Simulation summary

Within perturbation theory (r2SCAN), PtGeTe (P213) is found to have a high-frequency dielectric constant ε∞ used in the AMSET calculation of 26.2.
Ba3P14 (barium phosphide) (P21/c) was studied in perturbation theory (r2SCAN), where its high-frequency dielectric constant ε∞ used in the AMSET calculation equals 6.7.
ordered ZnSe0.25S0.75 (Pmn21) was studied in perturbation theory (r2SCAN), where its high-frequency dielectric constant ε∞ used in the AMSET calculation equals 5.6.
Within perturbation theory (r2SCAN), ZnGaAsS (R3m) is found to have a high-frequency dielectric constant ε∞ used in the AMSET calculation of 7.9.